Computed values

| compound | system | functional | remark | van der Waals gap between the facing atomic planes of layers 1 and 2 from the bottom [Å] | van der Waals gap between the facing atomic planes of layers 2 and 3 from the bottom [Å] |
|---|---|---|---|---|---|
| stack of α-In2Se3 (fourfold side up), α-In2Se3 (fourfold side down) and α-In2Se3 (fourfold side down) (bottom to top) in AcBbA CaAbC BcCaB stacking | sites lettered from the bottom, anions in capitals | rev-vdW-DF2 | not checked against measurements; rough, as the gap is nearly or fully closed; sensitive to the choice of valence shells | 3.022 | 3.044 |